formula & symmetry & theory & remark & energy of mixing ΔE_mix (reference states: Co₂Al₃ and Ni₂Al₃, both in space group P-3m1) [meV/atom] \\
\hline
rhombohedral Al₉Ni₅Co & R3 & rMS-RPBEl & doubtful: it includes the strain energy of another functional's geometry & -5.043 \\